At the DD-PBE0 level, the O-site F dopant in a-InGaZnO4 (3 K/ps quench) (O site with Ga–O = 1.82 Å, Zn–O = 1.91 Å and In–O = 2.07 Å before defect formation) (remark: a learned potential made the glass; not checked against measurements; one site in one model; the ion has left its site, so it's more like an interstitial near a neutral vacancy; includes a lasting rearrangement of the glass) shows a (+1/-1) thermodynamic transition level below the conduction band edge of -0.07 eV.

According to PBEsol on rescaled r2SCAN geometries (VASP), Si on B's site at the coherent twin boundary on (111) in BP (F-43m) (a rotation twin, charge +1, relative to its site in the bulk on the polar fault's lower-energy side) (remark: not checked against measurements; uncertain by about 0.005 eV from the potential step across the fault) has an E_site (hexagonal stacking, 1.0 Å from the fault midplane toward the anion face) of -0.047 eV and a site energy at 1.6 Å from the fault center toward the cation face (cubic stacking) of 0.007 eV.

At the rev-vdW-DF2 level, the reaction chain-C6* → CCCCC* + C* on Rh(211) (chain-C6: a chain of bare carbon atoms) (remark: this method missed its lab check) shows a reaction barrier measured from the adsorbed reactant of 1.12 eV.

According to r2SCAN with HSE06 band edges, a Na interstitial defect (Na_i) in orthorhombic tantalum(V) nitride (μ_Na = -0.72 eV referenced to elemental Na) (remark: a lower state may be missing; not checked against measurements) has a defect formation energy ΔH_D,q (q = +1, E_F = E_V) of -1.91 eV and an E_form (E_F at midgap) of -0.77 eV.

According to RPBE//rev-vdW-DF2, the reaction 2 NH* → NH2* + N* on N/Ti-terminated TiN(100) has an E_act vs. separately adsorbed reactants of 1.52 eV.

At the r2SCAN level, interstitial hydrogen near the interface of SiO2 with Si0.75Ge0.25(110) pseudomorphically strained to Si (0.6 Å into the Si0.75Ge0.25 from interface 2, bonded to 1 O at charge +1, bonded to 1 Si at charge -1) (remark: one site in one model; its depth differs with its charge; the same calculation in HSE06 missed its lab check) shows an effective correlation energy U for defect charge q = 0 of -0.40 eV.

At the LDA level, rock-salt MgO with 2 Be for Mg in 16 formula units (one quasi-random cell, (001) film clamped to the lattice of VN, space group P1, pseudocubic axes a ≤ b) (remark: not checked against measurements) shows a unit-cell dimension a of 4.042 Å, a lattice parameter b of 4.050 Å, a lattice constant c of 4.195 Å, a V/Z of 17.17 Å3 and a largest cell-angle deviation Δθ_max from 90° of 0.4 degrees.

According to harmonic transition-state theory on rev-vdW-DF2, the reaction Al(CH3CH(CH2)CH3)2* + Co(tmeda)Cl2* → Al(CH3CH(CH2)CH3)2Cl* + Co(tmeda)Cl* on Al/Co-terminated CoAl(110) (tmeda: tetramethylethylenediamine) (remark: this method missed its lab check on barriers; close to its periodic image, so may depend on the cell's size; no saddle, as the path falls straight to the products) has a lg(k_f/s⁻¹) at 200 °C, site-normalised, unit coverages of 13.0, a lg(k_f/s⁻¹) at 300 °C, site-normalised, unit coverages of 13.1, a lg(k_f/s⁻¹) at 400 °C, site-normalised, unit coverages of 13.1 and a log₁₀(k_−1/s⁻¹), reverse step, per site with θ = 1 for each reacting adsorbate, T = 300 °C of 7.5.

According to r2SCAN+rVV10, the band of the Si-H stretch of SiH bonded to two Si and Sn (one mode per cell) at the reacting site after the step SiH4(g) → SiH3* + H* (at the two atoms of one dimer (bare Si and bare Sn)) on (2×1) reconstruction of clean Si(001) (simulation cell of 2.4 nm²) (remark: not checked against measurements; this method's intensities are noisy on Si and Ge, and weak ones by twofold or more; the product may have lower forms) has an integrated IR absorption intensity per cell, polarised along the surface normal of 8.2 km/mol.

At the RPBE on rescaled r2SCAN geometries level, H bound to the N vacancy in tantalum nitride (TaN) (P-62m) (H coordinated by 5 Ta and 2 N) (remark: not checked against measurements) shows a binding energy of interstitial hydrogen to the vacancy excluding ZPE (positive for attraction) of 0.73 eV and a zero-point-corrected vacancy binding energy E_bind of interstitial H (ZPE from r2SCAN, positive when binding is favorable) of 0.79 eV.

According to scalar-relativistic Hartree-Fock, an isolated Ca⁰–As⁰ atom pair (state: lowest found, energy reference: free atoms) (remark: not checked against measurements) has a potential energy of interaction with the atoms 1.1 Å apart of 79.92 eV, a potential energy of interaction with the atoms 1.2 Å apart of 53.54 eV, a potential energy of interaction with the atoms 1.3 Å apart of 36.42 eV, a potential energy of interaction with the atoms 1.4 Å apart of 25.31 eV, a potential energy of interaction with the atoms 1.5 Å apart of 18.00 eV and a potential energy of interaction with the atoms 1.6 Å apart of 13.05 eV.

At the r2SCAN level, a substitutional C impurity at the N site complexed with a H interstitial defect (C_N–H_i) in h-boron nitride (at the measured lattice, charge 0, C3v symmetry, atom: the defect's H, with 1 C as neighbours) shows a maximum eigenvalue of the atom's 3×3 on-site Hessian block (all other atoms frozen) of 30.6 eV/Å², an on-site IFC (intermediate axis, other atoms fixed) of 2.04 eV/Å², a smallest eigenvalue of the on-site force-constant matrix with all other atoms held fixed of 2.02 eV/Å² and a harmonic zero-point energy difference (H minus D) of 76 meV.

According to PBE0-D3(BJ) on r2SCAN+rVV10 geometries, the reaction Si-CH3 + HBr → Si-Br + CH4 of one molecule with one Si-CH3 bond in Si27C18O45H54 supercell representing low-k OSG (SiCOH) with 2 terminal methyls per 3 Si (one bond chosen for a low TS, 1.83 Å long, coordination 3 O + 1 C at the attacked Si and 3 H + 1 Si at the leaving C, angles to the bond at that C 110°, 110°, 113°) (remark: not checked against measurements; the glass is a bond-switching model) has an energy of the molecular precursor state relative to the gas-phase molecule plus the empty glass of -0.36 eV.

According to r2SCAN, a free-standing (110) slab, 2.95 nm thick, of ruthenium aluminide (RuAl) (Pm-3m) (thickness: 14 atomic layers, adsorbate: O (ordered, top side only), coverage: 7.9 atoms/nm²) (remark: this method missed its lab check on elements' work functions; magnetic here, unlike the bulk, perhaps spuriously) has an average work function of the top and bottom surfaces of 5.29 eV.

According to RPBE//rev-vdW-DF2, cleavage of iodine from surface-bound Al(C2H5)2I, with Al(C2H5)2 and I both staying adsorbed, on Al3Ta(110) terminated by aluminum (remark: this method puts whole depositions too far uphill) has a reaction energy with each species adsorbed separately of 0.09 eV.

At the r2SCAN+rVV10 level, H2O adsorbed on a full inhibitor layer of trichloro(propyl)silane (bound by Si(nPr)Cl3 + H* → SiC3H7Cl2* + HCl; 2.6 per nm²) on amorphous Si3N4, surface groups: 4.3 NH2/nm² + 4.3 NH/nm² (supercell area of 1.16 nm²) (remark: this method missed its lab check on layers' densities and losses; one patch of a glass that a learned potential made; the slab has a lower form) shows an adsorption energy for molecular (undissociated) adsorption, negative if favourable of -0.38 eV.

At the rev-vdW-DF2 level, the (110) surface of CuAl (C2/m) (outer planes as cut: Cu/Al/Al/Al at depths of 0.0/0.5/0.9/1.4 Å, axes: 12.1 × 4.1 × 6.9 Å) (remark: not checked against measurements) shows a vacuum work function of 4.5 eV.

According to r2SCAN, Th at the fcc Ir Σ5 (210)[001] symmetric tilt GB (Ir substitutional site, 1.8 Å off the boundary plane, 1 solute/0.83 nm²) (remark: this method missed its lab check) has a solute segregation energy, referenced to a substitutional site in bulk Ir (negative values favour segregation) of -2.88 eV.

According to PBEsol ΔSCF on r2SCAN geometries, a vacancy of Ga in zinc-blende GaP (F-43m) (charge -3, atom: P with 3 Ga at 2.31 to 2.32 Å, 2.1 Å from the defect) (remark: such values missed their lab check, which had only other elements) has a P 2p core-level shift (CLS) referenced to the ideal bulk crystal of -1.52 eV.

At the r2SCAN level, a Zn atom (bonded to 4 O; 3.37 Å from the defect) at an O vacancy holding two H (charge 0; as two H on metals; the missing O was bonded to 4 Zn; nearest metals Zn at 1.9 Å, Zn at 2.0 Å, Zn at 2.1 Å, Zn at 2.1 Å and Zn at 3.7 Å) in In-Ga-Zn oxide (amorphous, 1:1:4 metal atomic ratio) (remark: not checked against measurements; a learned potential made the glass; includes a lasting rearrangement of the glass; with the core hole its sign may differ) shows a Zn 1s XPS binding energy shift (initial-state approximation) referenced to the mean of all Zn sites in the defect-free film of -0.10 eV and an initial-state contribution to the Zn 1s binding energy shift, referenced to the same atom with no defect present of -0.02 eV.

At the DD-PBE0 on HSE06 geometries level, an O-site vacancy (V_O) in α-alumina (R-3c) (charge +1, spin 1/2, about C2 symmetry, nucleus: O with 4 Al at 1.87 to 1.96 Å, 3.25 Å from the atom with the most spin, mean of 2 alike) shows a ¹⁷O A_iso of -24.4 MHz, an axial component of the ¹⁷O hyperfine tensor, (A∥ − A_iso)/2 of -4.64 MHz, a ¹⁷O NQCC of 2.66 MHz and a spin-up minus spin-down electron count in the atom's Voronoi cell of 0.038 electrons.

According to r2SCAN+rVV10 on rev-vdW-DF2 geometries, an ordered monolayer of the sulfonic acid C12H26O3S (R-SO3H → RSO3* + H*, R = dodecyl, H* on a surface anion) on pristine m-HfO2(001) (Γ = 2.53 molecules nm⁻², 2/cell) (remark: not checked against measurements; includes a rearrangement of the surface) has a per-molecule reaction energy ΔE_r (from the uncoated surface and gaseous reactant, ΔE_r < 0 favorable) of -4.22 eV.

According to ωB97M-V without VV10//ωB97X-D3(BJ), gaseous Ru(CO)4(NCMe) (name: (acetonitrile)tetracarbonylruthenium) (remark: not checked against measurements) has an electronic contribution to the mean static polarizability of 19.9 Å3.

According to rev-vdW-DF2, CoCp2 adsorbed on bare Co(0001) (coverage 1.19 per nm², reacted: split into CoC10H8 (on Co) and 2 × H (on Co), 2 C-H bonds opened) (remark: the same calculation in r2SCAN+rVV10 missed its lab check; other products may be lower) has a ΔE_ads, reactive, from the gas phase (exothermic < 0) of -2.20 eV.

At the r2SCAN ΔSCF on r2SCAN+rVV10 geometries level, an O atom (bonded to C and Zr; one of 4 alike) of gaseous tetraethoxozirconium (Zr(OEt)4) (one molecule in free space) (remark: its lab check passed, but lacked some of these elements) shows an O 1s binding energy (referenced to the vacuum level, calibrated to one measured line) of 536.50 eV, an oxygen 1s core-electron binding energy shift (ΔCEBE) from O bonded to 2 H in gaseous H2O of -3.40 eV, a ΔBE_initial(O 1s) vs. O bonded to 2 H in H2O(g) of -0.84 eV and an O 1s core-level shift minus its initial-state part, relative to O bonded to 2 H in gas-phase H2O of -2.56 eV.

According to ωB97M-V//ωB97X-D3(BJ), gaseous V(OMe)2⁺ (cation of: dimethoxovanadium) has a multiplicity of the electronic ground state of 3.

According to transition-state theory on optB88-vdW//r2SCAN+rVV10, (diisopropylamino)silane adsorbed on a full inhibitor layer of aniline (bound by aniline → C6H6N* + ½ H2; 2.6 per nm²) on clean (110) facet of Mo (at a gas pressure of 10 Pa, in a 1.54 nm² simulation cell) (remark: not checked against measurements; with estimated vibrations) has a log10 of the equilibrium fractional coverage by the intact molecule at 250 °C, ignoring reactions of -7.5.

According to rev-vdW-DF2, the reaction Ru(cyclo[CCHCHCHCHCH])(chd)* → Ru(chd)* + cyclo[CCHCHCHCHCH]* on Ru(0001) (chd: 1,3-cyclohexadiene) has a Ru-C bond length in the transition state (breaking bond) of 2.95 Å, a transition-state imaginary-mode wavenumber with immobile slab atoms, sign dropped of 54 cm^-1, a Bader charge on the adsorbate in the transition state (net) of -0.33 e and a ΔE_ZPE‡ for the forward reaction of -0.02 eV.

According to a collision-limit estimate on r2SCAN-D4//PBE0-D3(BJ), the gas-phase reaction GeCl3(OPh) → GeCl3 + OPh (remark: not checked against measurements) has a common logarithm of an upper bound on the high-pressure-limit rate constant in s⁻¹ at 200 °C of -8.2, a common logarithm of an upper bound on the high-pressure-limit rate constant in s⁻¹ at 300 °C of -3.3 and a common logarithm of an upper bound on the high-pressure-limit rate constant in s⁻¹ at 400 °C of 0.2.

At the ωB97X-D3(BJ) level, gaseous MeOH (name: methanol) shows a ZPE of 1.405 eV, a lowest normal-mode frequency (harmonic) of 307 cm^-1 and a highest harmonic frequency ω_max of 3882 cm^-1.

According to LAK on r2SCAN geometries, an O atom (bonded to 1 In and 3 Zn at 1.92 to 2.12 Å) in In-Ga-Zn oxide (amorphous, 2:1:2 metal atomic ratio) (defect-free quenched configuration #2) (remark: such values missed their lab check; a learned potential made the glass) has a C_Q (e²qQ/h) of ¹⁷O of 1.76 MHz.

According to r2SCAN+rVV10, the reaction Hf* + 4 F* + 2 SiCl4(g) → Hf vacancy + HfF2Cl2(g) + 2 SiFCl3(g) at a top Hf atom (originally bonded to 6 F) on amorphous HfF4 (a-HfF4) (cell area 1.39 nm²) (remark: this method missed its lab check on which materials etch; one site of one small amorphous model) has a ΔE_overall per atom removed of 2.28 eV.